[rev-vdW-DF2] SiH3CH3 adsorbed on Si-terminated NbSi2(10-12) precovered with 16.3 F per nm², 1.53 nm² cell (remark: this method missed its lab check on clean surfaces; the surface itself rearranges; it may split as it lands; the layer has a lower arrangement that the search missed; may include a further rebuilding of the surface): energy of adsorption (negative = exothermic) = -0.29 eV
[r2SCAN+rVV10//rev-vdW-DF2] I* on Ru(0001) with 6.9 pre-adsorbed Cl* per nm², surface cell area 1.02 nm² (remark: the same calculation in rev-vdW-DF2 missed its lab check on clean surfaces): energy of adsorption (negative = exothermic) = -2.46 eV, shift in adsorption energy vs. the clean surface (positive if weaker) = 1.44 eV